First-principles data

Compound & Case & Theory & Remark & Result \\
\hline
N on O's site near the interface of amorphous Al2O3 on amorphous In3GaZn2O8 & 6.9 Å into the amorphous In3GaZn2O8 from interface 1, at a site bonded to 1 Ga + 1 In + 2 Zn & HSE06 & one site in one model & net spin polarization N↑ − N↓ in charge state 0 1 Bohr magnetons; nearest-neighbor distance of the N atom, to Ga, charge state 0 1.962 Å; IAO charge of the N atom, charge state 0 -0.94 e; largest atomic Hirshfeld spin population, on N, charge state 0 0.66 Bohr magnetons \\
SiO$_2$ on pseudomorphic Si$_{0.75}$Ge$_{0.25}$(001) with the in-plane lattice constant of Si & Si dangling bond (backed by two Si and one Ge, a centre of the Pb family) with added Br near the interface, at a depth of 0.9 Å in the Si$_{0.75}$Ge$_{0.25}$ from interface 1 & HSE06 & one site in one model & net spin polarization N↑ − N↓ in charge state 0 0.00 Bohr magnetons; nearest-neighbor distance of the Br atom, to Si, charge state 0 2.232 Å; IAO charge of the Br atom, charge state 0 -0.19 e \\
oxygen interstitial close to the amorphous Al$_2$O$_3$/amorphous InGaZn$_4$O$_7$ interface & amorphous Al$_2$O$_3$ layer, 5.1 Å away from interface 1, bonded to 3 aluminum atom(s) when the charge is 0 and 3 when it is -2 & HSE06 & one site in one model & net spin polarization N↑ − N↓ in charge state -2 0.00 Bohr magnetons; nearest-neighbor distance of the O atom, to Al, charge state -2 1.762 Å; IAO charge of the O atom, charge state -2 -0.88 e \\
O-vacancy defect near the interface between SiO$_2$ and GaN(1$\bar{1}$00) & at a depth of 1.5 Å in amorphous SiO$_2$ from interface 1, 2-fold coordinated by Si & HSE06 & one site in one model; the defect moves or rebonds away from this site & net spin polarization N↑ − N↓ in charge state +2 0.00 Bohr magnetons; closest Si–Si distance across the vacancy at charge +2 2.97 Å \\
near-interface H interstitial in GeO$_2$/Ge(110) & amorphous GeO$_2$ layer, 4.8 Å away from interface 2, bonded to 1 oxygen atom(s) when the charge is +1 and 1 when it is -1 & HSE06 & one site in one model; its depth differs with its charge & net spin polarization N↑ − N↓ in charge state +1 0.00 Bohr magnetons; nearest-neighbor distance of the H atom, to O, charge state +1 1.022 Å; IAO charge of the H atom, charge state +1 0.40 e \\
interstitial O near the SiO$_2$/Si$_{0.5}$Ge$_{0.5}$(001) interface, with Si$_{0.5}$Ge$_{0.5}$ strained to match Si & d = 0.8 Å from interface 2 into Si$_{0.5}$Ge$_{0.5}$, q = 0: 2 Si neighbours, q = -2: 2 Si neighbours & HSE06 & one site in one model; the defect moves or rebonds away from this site; its depth differs with its charge & net spin polarization N↑ − N↓ in charge state -1 1 Bohr magnetons; nearest-neighbor distance of the O atom, to Si, charge state -1 1.628 Å; IAO charge of the O atom, charge state -1 -0.90 e; largest atomic Hirshfeld spin population, on Ge, charge state -1 0.45 Bohr magnetons \\
V_O–S complex near the a-La$_2$O$_3$/a-SiO$_2$ interface & at a depth of 0.5 Å in amorphous La$_2$O$_3$ from interface 1 & HSE06 & one site in one model & net spin polarization N↑ − N↓ in charge state +1 1 Bohr magnetons; nearest-neighbor distance of the S atom, to Si, charge state +1 2.095 Å; IAO charge of the S atom, charge state +1 -0.37 e; largest atomic Hirshfeld spin population, on O, charge state +1 0.62 Bohr magnetons \\
near-interface interstitial O atom in the Al$_2$O$_3$-on-GaN(0001) stack & 2.2 Å into the GaN from interface 1, the Ga face, (0001), of GaN against Al2O3, bonded to 4 Ga at charge +2, bonded to 3 Ga at charge -2 & HSE06 & one site in one model; the defect moves or rebonds away from this site & net spin polarization N↑ − N↓ in charge state +2 2 Bohr magnetons; nearest-neighbor distance of the O atom, to Ga, charge state +2 1.995 Å; IAO charge of the O atom, charge state +2 -0.70 e; largest atomic Hirshfeld spin population, on N, charge state +2 0.74 Bohr magnetons \\
interstitial H near Si$_3$N$_4$ on polar GaN faces & 3.7 Å into GaN, measured from its Ga-face (0001) junction with Si$_3$N$_4$ (interface 1), N coordination 1 at defect charge +1, Ga coordination 2 at defect charge -1 & HSE06 & one site in one model; its depth differs with its charge & net spin polarization N↑ − N↓ in charge state -1 0.00 Bohr magnetons; nearest-neighbor distance of the H atom, to Ga, charge state -1 1.704 Å; IAO charge of the H atom, charge state -1 -0.23 e \\
interstitial Ti atom in Si-rich hydrogenated amorphous silicon nitride (a-SiN:H) containing 13 at.% H & charge state +4, ground-state site in each structural model, averaged over models & r²SCAN & the glass is a bond-switching model; charge or spin leaves the guest in some cells; an electronic state is unsure; the guest binds to a flaw of the glass in some cells & total spin magnetic moment 0.0 Bohr magnetons \\
intralayer interstitial Ti_i in unsupported monolayer TiS$_3$ & - & HSE06 & the same atoms are lower as another defect; such sites, shapes and spins missed their lab check & net spin polarization N_↑ − N_↓ in the +2 charge state 0.0 Bohr magnetons \\
an extra Ni atom in amorphous SiOₓ with x = 1.5 & charge 0, mean over cells' lowest sites & r²SCAN & the glass is a bond-switching model & total spin magnetic moment 0.0 Bohr magnetons \\
Nb-for-Pd substitution in suspended single-layer penta-PdSe$_2$ & - & HSE06 & such sites, shapes and spins missed their lab check & net spin polarization N_↑ − N_↓ in the +1 charge state 0.0 Bohr magnetons; d$_{NN}$(Nb–Se), q = +1 2.30 Å; Bader charge of the Nb atom in charge state +1 1.66 e; net spin polarization N_↑ − N_↓ in the 0 charge state 1 Bohr magnetons; d$_{NN}$(Nb–Se), q = 0 2.35 Å; Bader charge of the Nb atom in charge state 0 1.56 e \\
vacant Si site with added H near the interface between amorphous SiO$_2$ and the amorphous InGaZnO$_4$ beneath it & at a depth of 1.8 Å in amorphous SiO$_2$ from interface 1 & HSE06 & one site in one model; the passivant doesn't stay bonded at the defect; the defect moves or rebonds away from this site & net spin polarization N↑ − N↓ in charge state -2 1 Bohr magnetons; nearest-neighbor distance of the H atom, to O, charge state -2 0.971 Å; IAO charge of the H atom, charge state -2 0.41 e; largest atomic Hirshfeld spin population, on O, charge state -2 0.69 Bohr magnetons \\
an S vacancy with added 2 F near the interface of amorphous HfO2 on monolayer WS2 & 1.5 Å into the monolayer WS2 from interface 1 & HSE06+D3(BJ) & one site in one model & net spin polarization N↑ − N↓ in charge state -3 1 Bohr magnetons; largest atomic Hirshfeld spin population, on W, charge state -3 0.23 Bohr magnetons \\
N on C's site with added H near the interface of nitrided SiO2 on the polar faces of 4H-SiC & d = 1.4 Å into 4H-SiC, interface 1, 4H-SiC (0001) (Si face)/nitrided SiO$_2$ & HSE06 & one site in one model; its depth differs with its charge & net spin polarization N↑ − N↓ in charge state +2 0.00 Bohr magnetons \\
one S atom on free-standing monolayer h-BN with a four-atom hole (one N and its three neighbours) & landing-site geometry & rev-vdW-DF2 on r2SCAN+rVV10 geometries & bonds of the sheet break open & net magnetic moment 2 Bohr magnetons \\
added magnesium atom in amorphous SiOₓ at x = 1.75 & net charge 0, mean of the cells & r²SCAN & the glass is a bond-switching model & transition-state total magnetic moment for migration 0.0 Bohr magnetons; Mg nearest-neighbor distance at the top of the migration barrier 2.19 Å; network deformation energy of the glass in the activated state of the diffusion hop 2.94 eV \\
single N atom on free-standing h-BN (monolayer), divacancy & transition-state structure for through-plane transport & r2SCAN+rVV10 & bonds of the sheet break open; the top is no saddle, but the path's highest minimum; changing places with one of the sheet's atoms may be far easier & net magnetic moment 1 Bohr magnetons; maximum magnitude of an atomic moment opposed to the main moment, PAW-sphere integrated 0.54 Bohr magnetons; largest absolute atomic moment inside the PAW augmentation sphere 0.61 Bohr magnetons \\
O vacancy in the interfacial region of orthorhombic HfO$_2$(100) on amorphous Al$_2$O$_3$ & distance into orthorhombic HfO$_2$ from interface 1: 5.9 Å, site with 3 Hf bonds & HSE06 & one site in one model & net spin polarization N↑ − N↓ in charge state +1 1 Bohr magnetons; closest Hf–Hf distance across the vacancy at charge +1 3.60 Å; largest atomic Hirshfeld spin population, on Hf, charge state +1 0.25 Bohr magnetons \\
single As vacancy near where HfO$_2$ meets the In-terminated (001) face of InAs & 1.9 Å deep in InAs, measured from interface 1 (upper cation-terminated (001) face of InAs against HfO$_2$), 4 In neighbours & HSE06 & one site in one model & net spin polarization N↑ − N↓ in charge state -4 1 Bohr magnetons; closest In–In distance across the vacancy at charge -4 3.08 Å; largest atomic Hirshfeld spin population, on In, charge state -4 0.16 Bohr magnetons \\
arsenic vacancy with an added chlorine atom near the interface of Al$_2$O$_3$ deposited on cation-terminated In$_{0.5}$Ga$_{0.5}$As(001) & In$_{0.5}$Ga$_{0.5}$As side, 2.0 Å from interface 1, i.e. the upper (001) face of In$_{0.5}$Ga$_{0.5}$As with cation termination meeting Al$_2$O$_3$ & HSE06 & one site in one model & net spin polarization N↑ − N↓ in charge state 0 0.00 Bohr magnetons; nearest-neighbor distance of the Cl atom, to Ga, charge state 0 2.350 Å; IAO charge of the Cl atom, charge state 0 -0.25 e \\
W on Hf's site near the interface of monoclinic HfO2(001) on amorphous SiO2 & 1.1 Å into the monoclinic HfO2 from interface 2, at a site bonded to 7 O & HSE06 & one site in one model & net spin polarization N↑ − N↓ in charge state -3 3 Bohr magnetons; nearest-neighbor distance of the W atom, to O, charge state -3 2.001 Å; IAO charge of the W atom, charge state -3 1.14 e; largest atomic Hirshfeld spin population, on W, charge state -3 2.27 Bohr magnetons \\
a Ga vacancy near the interface of pseudomorphic Al0.25Ga0.75N on GaN(0001) & 1.6 Å into the Al0.25Ga0.75N from interface 1, the Ga face, (0001), of GaN against Al0.25Ga0.75N, at a site bonded to 4 N & HSE06 & one site in one model; the defect moves or rebonds away from this site & net spin polarization N↑ − N↓ in charge state +2 1 Bohr magnetons; closest N–N distance across the vacancy at charge +2 1.43 Å; largest atomic Hirshfeld spin population, on N, charge state +2 0.58 Bohr magnetons \\
one CO molecule on free-standing monolayer 1H-MoS2 with a vacancy of one Mo and all its six S neighbours & in its physisorption well & HSE06-D3(BJ) on r2SCAN+rVV10 geometries & the molecule can also react with the sheet & net magnetic moment 6 Bohr magnetons; maximum magnitude of an atomic moment opposed to the main moment, PAW-sphere integrated 0.24 Bohr magnetons; largest absolute atomic moment inside the PAW augmentation sphere 1.12 Bohr magnetons; theoretical Γ-point band gap (74-atom sheet supercell) 0.67 eV \\
one N atom on free-standing monolayer 1H-MoS$_2$ with O in place of one S of the upper face & as landed from underneath & HSE06-D3(BJ) on r2SCAN+rVV10 geometries & - & net magnetic moment 1 Bohr magnetons; theoretical Γ-point band gap (81-atom sheet supercell) 1.34 eV \\
an N dangling bond (backed by two Si) with added F near the interface of Si3N4 on the polar faces of Al0.25Ga0.75N & 3.3 Å into the amorphous Si3N4 from interface 1, the metal face, (0001), of Al0.25Ga0.75N against Si3N4 & HSE06 & one site in one model; the passivant doesn't stay bonded at the defect; the defect moves or rebonds away from this site & net spin polarization N↑ − N↓ in charge state -1 1 Bohr magnetons; nearest-neighbor distance of the F atom, to Si, charge state -1 1.634 Å; IAO charge of the F atom, charge state -1 -0.54 e; largest atomic Hirshfeld spin population, on N, charge state -1 0.65 Bohr magnetons \\
V_O–S complex near the a-HfO$_2$/a-In$_2$O$_3$ interface & at a depth of 5.4 Å in amorphous HfO$_2$ from interface 1 & HSE06 & one site in one model; the defect moves or rebonds away from this site; its depth differs with its charge & net spin polarization N↑ − N↓ in charge state +6 0.00 Bohr magnetons; nearest-neighbor distance of the S atom, to O, charge state +6 1.494 Å; IAO charge of the S atom, charge state +6 1.75 e \\
interstitially incorporated O close to where an amorphous Al$_2$O$_3$ film meets a single layer of MoS$_2$ & 5.5 Å deep in the a-Al$_2$O$_3$ layer measured from interface 1, with bonds to 2 Al and 1 O when charged +1, and to 3 Al when charged -2 & HSE06+D3(BJ) & one site in one model; its depth differs with its charge & net spin polarization N↑ − N↓ in charge state -1 1 Bohr magnetons; nearest-neighbor distance of the O atom, to Al, charge state -1 1.834 Å; IAO charge of the O atom, charge state -1 -0.47 e; largest atomic Hirshfeld spin population, on O, charge state -1 0.79 Bohr magnetons \\
Ga_Al near the a-Al$_2$O$_3$/a-InGaZnO$_4$ interface & at a depth of 2.0 Å in amorphous Al$_2$O$_3$ from interface 2, 4-fold coordinated by O & HSE06 & one site in one model & net spin polarization N↑ − N↓ in charge state 0 0.00 Bohr magnetons; nearest-neighbor distance of the Ga atom, to O, charge state 0 1.783 Å; IAO charge of the Ga atom, charge state 0 1.14 e \\
bromine ad-atom on a single freestanding sheet of 2H-phase MoTe$_2$ & - & HSE06 & such sites, shapes and spins missed their lab check & net spin polarization N_↑ − N_↓ in the +1 charge state 0.0 Bohr magnetons; d$_{NN}$(Br–Te), q = +1 2.52 Å; vertical height of Br above the outermost atomic layer of the monolayer, charge state +1 2.19 Å; Bader charge of the Br atom in charge state +1 -0.35 e; net spin polarization N_↑ − N_↓ in the 0 charge state 1 Bohr magnetons; d$_{NN}$(Br–Te), q = 0 2.83 Å \\
Ga substituting for Al near the interface of Al$_2$O$_3$ on Al$_{0.25}$Ga$_{0.75}$N(0001) & Al$_2$O$_3$/Al$_{0.25}$Ga$_{0.75}$N interface #1 (Ga-polar, (0001)), 4.8 Å on the amorphous Al$_2$O$_3$ side, bonded to 4 O & HSE06 & one site in one model & net spin polarization N↑ − N↓ in charge state -1 1 Bohr magnetons; nearest-neighbor distance of the Ga atom, to O, charge state -1 1.863 Å; IAO charge of the Ga atom, charge state -1 0.82 e; largest atomic Hirshfeld spin population, on Ga, charge state -1 0.49 Bohr magnetons \\